an As dangling bond (backed by one As, one Ga and one In) with added NH2 near the interface of Al2O3 on As-terminated In0.5Ga0.5As(001), 1.3 Å into the In0.5Ga0.5As from interface 2, the lower As-terminated (001) face of In0.5Ga0.5As against Al2O3
functional: TASK
remark: one site in one model; shallow levels aren't counted; a lower structure may be missing; the passivant also bonds to other atoms; the defect moves or rebonds away from this site; its depth differs with its charge
charge state with minimum formation energy at the In₀.₅Ga₀.₅As VBM: 0.00 e
equilibrium charge state with EF at the conduction band edge of In₀.₅Ga₀.₅As: -2 e